DFT results

## CaMg2TeO6 [R3]
r²SCAN results
hull distance: 49 meV/atom
atomization energy per atom: 4.88 eV atom⁻¹
density ρ: 4.45 g/cm^3
formation enthalpy with spin-orbit coupling: -2.387 eV atom⁻¹

## ZnAl2Se2S2 [C2]
r²SCAN results
mean Zn Bader volume: 14.0 Å3
mean Al Bader volume: 5.7 Å3
mean Se Bader volume: 34.7 Å3
mean S Bader volume: 31.4 Å3